DFT results

monoclinic Ba2 Br1 I1 N6 in Pm, monoclinic / vdW-DF2 (remark: doubtful) / hole effective mass m$_{h}$* harmonically averaged over directions 1.186 m_e
trigonal Al2 Lu1 O6 Y1 in P$\bar{3}$m1, trigonal, +2% uniaxial strain parallel to [1$\bar{1}$00] / TASK / hole effective mass m$_{h}$* harmonically averaged over directions 1.380 m_e
tetragonal ordered AlP$_{0.5}$Sb$_{0.5}$ in I$\bar{4}$2d, tetragonal, -2.4% uniaxial strain parallel to [100] / GGA-PBEsol / hole effective mass m$_{h}$* harmonically averaged over directions 0.288 m_e / strain energy 2.873 meV/atom / uniaxial stress (+ tensile, − compressive) -1.504 GPa
triclinic C$_{6}$H$_{4}$F$_{4}$Br$_{2}$Bi$_{2}$ in P$\bar{1}$, triclinic / LDA / hole effective mass m$_{h}$* harmonically averaged over directions 1.190 m_e
rhombohedral YBO$_{3}$ (yttrium borate) in R$\bar{3}$c, rhombohedral / rSCAN / hole effective mass m$_{h}$* harmonically averaged over directions 1.702 m_e / median energy of optical excitations 11.11 eV
Li2CdSTe in P3m1, +1.5% biaxial strain in the (0001) plane / LDA / hole effective mass m$_{h}$* harmonically averaged over directions 0.353 m_e
Sr3V2O8 in C2, +1.6% biaxial strain in the (001) plane, other dimensions held / r²SCAN (remark: doubtful) / hole effective mass m$_{h}$* harmonically averaged over directions 3.444 m_e
tetragonal As1 Bi1 Ca2 O1 Sr2 in I4mm, tetragonal, +3% (110) biaxial strain / GGA-PBEsol (remark: doubtful) / hole effective mass m$_{h}$* harmonically averaged over directions 0.270 m_e